crystal & space group & system & theory & phonon frequency at which cumulative κ$_{lat}$ reaches 50% of the total [cm^-1] & phonon frequency at which cumulative κ$_{lat}$ reaches 90% of the total [cm^-1] \\
\hline
SeSr$_{3}$Te$_{2}$ & P$\bar{3}$m1, no. 164 & at 300 K & r²SCAN+rVV10 & 59 & 106 \\
F$_{6}$HfK$_{2}$ & C2/c, no. 15 & at 300 K & r²SCAN & 49 & 311 \\